Simulation summary

According to EAM (force field), the (100) surface of AlPb (C2/m) (21.1 Å film) has a surface formation energy of 0.50 J/m2.
According to DFT (PBEsol), a (100)-oriented surface of Ru₂GeSi (P2₁) (film thickness 14.3 Å) has a surface formation energy of 2.04 J/m2.
According to PW91, a (100)-oriented surface of ε-Cu₃Sb (film thickness 8.6 Å) (remark: doubtful: it includes the strain energy of another functional's geometry) has a surface formation energy of 0.92 J/m2.
At the PET-OMat-S (machine-learned potential) level, a (010)-oriented surface of AlBNP (Cm) (film thickness 7.7 Å) shows a surface formation energy of 0.71 J/m2.
According to DFT (PBE), a (010)-oriented surface of NiCoFe₂ (Cm) (film thickness 6.3 Å) has a surface formation energy of 2.33 J/m2.
At the PET-MAD-S 1.6 (machine-learned potential) level, a (010)-oriented surface of AlIn₃As₄ (Cm) (film thickness 6.3 Å) shows a surface formation energy of 0.67 J/m2.
At the WC level, a (010)-oriented surface of Al₂Ti (Cmmm) (film thickness 18.1 Å) (remark: doubtful: it includes the strain energy of another functional's geometry) shows a surface formation energy of 1.71 J/m2.
At the DFT (PBEsol) level, a (010)-oriented surface of TiSi (Cmmm) (film thickness 16.5 Å) shows a surface formation energy of 1.36 J/m2.
According to MACE-MPA-0 (machine-learned potential), a (101̄0)-oriented surface of Pb₂K₂Si₂O₇ (P3̄) (film thickness 9.9 Å) has a surface formation energy of 0.37 J/m2.
According to DFT (PBE), the (10-11) surface of GeSb2Te4 (R-3m) (11.0 Å film) (remark: doubtful: it includes the strain energy of another functional's geometry) has a surface formation energy of 0.22 J/m2.
According to DFT (LDA), a (112̄0)-oriented surface of NbInSi₂ (R3m) (film thickness 6.9 Å) (remark: doubtful: it includes the strain energy of another functional's geometry) has a surface formation energy of 1.24 J/m2.
At the MACE-MPA-0 (machine-learned potential) level, a (010)-oriented surface of In₂Ir (Fddd) (film thickness 5.0 Å) shows a surface formation energy of 0.88 J/m2.
According to MACE-MPA-0 (machine-learned potential), a (010)-oriented surface of WTa (Cmmm) (film thickness 9.2 Å) has a surface formation energy of 2.77 J/m2.
According to DFT (PBE), a (001)-oriented surface of pyrite-type GeO₂ (film thickness 4.8 Å) has a surface formation energy of 0.95 J/m2.
At the DFT (r2SCAN) level, a (010)-oriented surface of ZnCdSe₂ (Pmc2₁) (film thickness 7.2 Å) shows a surface formation energy of 0.35 J/m2.
At the PET-OMAD-S (machine-learned potential) level, a (001)-oriented surface of In (Fm3̄m) (film thickness 9.5 Å) shows a surface formation energy of 0.45 J/m2. Measurements on In (I4/mmm) find a mean surface energy of 0.6 J/m².
At the DFT (LDA) level, a (110)-oriented surface of Al₇Co (P2/m) (film thickness 7.2 Å) (remark: doubtful: it includes the strain energy of another functional's geometry) shows a surface formation energy of 1.04 J/m2.
At the DFT (PBEsol) level, a (010)-oriented surface of Hg₄S₂SeTe (Cm) (film thickness 10.8 Å) shows a surface formation energy of 0.16 J/m2.
According to DFT (LDA), a (100)-oriented surface of delta-Ni₃Nb (film thickness 6.3 Å) (remark: doubtful: it includes the strain energy of another functional's geometry) has a surface formation energy of 2.59 J/m2.
According to DFT (PBE), the (11-20) surface of wurtzite ZnS (P63mc) (3.8 Å film) has a surface formation energy of 0.29 J/m2.
According to DFT (r2SCAN), the (10-10) surface of hcp Pb (P63/mmc) (14.9 Å film) has a surface formation energy of 0.29 J/m2. When Pb (Fm-3m) is measured, the mean surface energy is 0.61 J/m².
According to rigid-ion Morse (force field), the (100) surface of Zr2SnSiO8 (I-4m2) (10.2 Å film) has a surface formation energy of 1.29 J/m2.
According to PBEsol+D3(BJ), a (010)-oriented surface of SnSi₂CGe₂ (Cm) (film thickness 7.4 Å) (remark: doubtful: it includes the strain energy of another functional's geometry) has a surface formation energy of 1.06 J/m2.
According to PET-MAD-S 1.6 (machine-learned potential), a (001)-oriented surface of ZrHf₂C₃ (Immm) (film thickness 14.9 Å) has a surface formation energy of 3.79 J/m2.